Computed values

Within r²SCAN, InCl (indium(I) chloride) (space group Fm-3m) is found to have a crystal density of 3.83 g cm⁻³, an E_compound − E_competing phases of 75 meV per atom and an energy of cohesion of 2.74 eV/atom. When InCl (P213) is measured, the density is 4180 kg/m³ (298 K) and the cohesive energy is 2.95 eV per atom.